When AuSn2Sb2 (Aea2) is calculated with PBEsol (remark: without LO-TO splitting), the maximum zone-center phonon frequency (no LO-TO splitting) is 126 1/cm. When InAlO3 (C2/m) is calculated with PBEsol (remark: without LO-TO splitting), the maximum zone-center phonon frequency (no LO-TO splitting) is 779 1/cm. We ran MACE-MPA-0 (machine-learned potential) on CGeSiTi (#156) (remark: doubtful: it relaxed to a cell whose proportions differ from the given one's by over 8%; without LO-TO splitting) and found that its maximum zone-center phonon frequency (no LO-TO splitting) is 735 1/cm. When Co₂Cu (#10) is calculated with EAM (force field) (remark: without LO-TO splitting), the maximum zone-center phonon frequency (no LO-TO splitting) is 307 1/cm. We ran PET-MAD-S 1.6 (machine-learned potential) on BiSbSeTe₂ (#8) (remark: without LO-TO splitting) and found that its maximum zone-center phonon frequency (no LO-TO splitting) is 175 1/cm. When NiSi₃TiZr (#38) is calculated with PET-OMat-S (machine-learned potential) (remark: without LO-TO splitting), the maximum zone-center phonon frequency (no LO-TO splitting) is 395 1/cm. When Ga₃H₂P₃ (#160) is calculated with PBE+D3(BJ) (remark: without LO-TO splitting), the maximum zone-center phonon frequency (no LO-TO splitting) is 2363 1/cm. We ran PBEsol on GeSb₂Se₂Te₂ (#166) (remark: without LO-TO splitting) and found that its maximum zone-center phonon frequency (no LO-TO splitting) is 175 1/cm. When C₂HfNb (#187) is calculated with PET-MAD-S 1.6 (machine-learned potential) (remark: without LO-TO splitting), the maximum zone-center phonon frequency (no LO-TO splitting) is 680 1/cm. We ran PET-OMat-S (machine-learned potential) on Mg₂N₄SiSn (#82) (remark: without LO-TO splitting) and found that its maximum zone-center phonon frequency (no LO-TO splitting) is 745 1/cm. We ran PBE on CHfNZr (#123) (remark: without LO-TO splitting) and found that its maximum zone-center phonon frequency (no LO-TO splitting) is 532 1/cm. We ran PBE on Cl₂INa₃ (#164) (remark: without LO-TO splitting) and found that its maximum zone-center phonon frequency (no LO-TO splitting) is 206 1/cm. When Al₂Ru₄TaTi (#166) is calculated with PBEsol (remark: without LO-TO splitting), the maximum zone-center phonon frequency (no LO-TO splitting) is 324 1/cm. When Ni₅Pd₂ (#12) is calculated with PET-OMat-S (machine-learned potential) (remark: without LO-TO splitting), the maximum zone-center phonon frequency (no LO-TO splitting) is 272 1/cm. We ran PET-OMat-S (machine-learned potential) on AlIn₄N₅ (#12) (remark: without LO-TO splitting) and found that its maximum zone-center phonon frequency (no LO-TO splitting) is 564 1/cm. We ran PET-OMAD-S (machine-learned potential) on Nb2WCN2 (P3m1) (remark: without LO-TO splitting) and found that its maximum zone-center phonon frequency (no LO-TO splitting) is 709 1/cm.